DFT results

When PbSiC2 (R3m) ((0001)-plane biaxial strain: -2%) is calculated with GGA-PBE, the hole mass (harmonic mean over directions) is 0.243 m_e, the energy relative to the unstrained cell is 12.18 meV/atom and the mean in-plane stress, positive in tension is -6.945 GPa.
When TiZr2HfO8 (P2/m) is calculated with GGA-PBEsol (remark: doubtful), the hole mass (harmonic mean over directions) is 0.659 m_e.
We ran r2SCAN+rVV10 on Mo2W2SSe7 (Pm) ((001)-plane biaxial strain: +4.5%) and found that its hole mass (harmonic mean over directions) is 0.680 m_e.
We ran GGA-PBEsol on YScInN3 (Imm2) (remark: doubtful) and found that its hole mass (harmonic mean over directions) is 0.617 m_e.
When GaAlAs2 (P3m1) is calculated with GGA-PBEsol, the hole mass (harmonic mean over directions) is 0.167 m_e.
When Ba2YCu5S6 (C2/m) is calculated with GGA-PBE, the hole mass (harmonic mean over directions) is 0.746 m_e.
When CsTlSnF6 (P3m1) is calculated with AM05 (remark: doubtful), the hole mass (harmonic mean over directions) is 3.024 m_e.
We ran GGA-PBEsol on Mg2Ca2OF6 (Pmmn) ((001)-plane biaxial strain: -2%) (remark: doubtful) and found that its hole mass (harmonic mean over directions) is 8.236 m_e.
We ran GGA-PBEsol on AlGaO3 (Cm) (remark: doubtful) and found that its hole mass (harmonic mean over directions) is 4.445 m_e.
We ran GGA-PBE on HfTi2Sr3O9 (P4/mmm) and found that its hole mass (harmonic mean over directions) is 1.443 m_e.
Measurements on unstrained Si (Fd-3m) find a hole mass of 0.49 m_e (300 K). When open-framework Si (Si24) (uniaxial strain ε = -1.2% along [010]) is calculated with vdW-DF-C09, the hole mass (harmonic mean over directions) is 0.297 m_e.
When ZrSnGe4Si2O16 (Cm) is calculated with GGA-PBEsol, the hole mass (harmonic mean over directions) is 1.455 m_e.
We ran r²SCAN on LaAlO3 (Imma) (+3.6% biaxial strain in the (001) plane) (remark: doubtful) and found that its hole mass (harmonic mean over directions) is 1.626 m_e.
We ran GGA-PBE on TiZrBa2O6 (P4mm) ((001)-plane biaxial strain: -3.6%) (remark: doubtful) and found that its hole mass (harmonic mean over directions) is 1.562 m_e.
When InBiSe2Te (R3m) is calculated with LDA (VWN) (remark: doubtful: the gap is so narrow that the bands may be inverted), the hole mass (harmonic mean over directions) is 0.278 m_e.
We ran r²SCAN on HfTiO4 (P21) (remark: doubtful) and found that its hole mass (harmonic mean over directions) is 3.500 m_e.
When AlBN2 (P3m1) is calculated with GGA-PBE, the hole mass (harmonic mean over directions) is 0.855 m_e.
We ran r²SCAN on HgYCsSe3 (Cmcm) and found that its hole mass (harmonic mean over directions) is 0.492 m_e.
We ran LDA on SrBa3Te4 (Pm-3m) (+2% [110] uniaxial strain, lateral dimensions fixed) and found that its hole mass (harmonic mean over directions) is 0.327 m_e, its energy relative to the unstrained cell is 3.119 meV/atom and its uniaxial stress, positive in tension is 1.229 GPa.
We ran GGA-PBEsol on CrCuO2 (C2/m) (remark: doubtful) and found that its hole mass (harmonic mean over directions) is 2.588 m_e.
We ran GGA-PBE on SnSiO4 (P-421m) (-0.75% biaxial strain in the (001) plane) and found that its hole mass (harmonic mean over directions) is 1.551 m_e, its energy relative to the unstrained cell is 1.398 meV/atom and its mean in-plane stress, positive in tension is -2.566 GPa.
We ran PBE+rVV10L on As2S3 (C2/m) (lattice fixed to that of As2Se3) and found that its hole mass (harmonic mean over directions) is 0.571 m_e.
When Ga3In2AsN4 (P1) is calculated with r²SCAN, the hole mass (harmonic mean over directions) is 0.174 m_e.
When HfTiPb2O6 (Amm2) is calculated with GGA-PBEsol, the hole mass (harmonic mean over directions) is 0.531 m_e.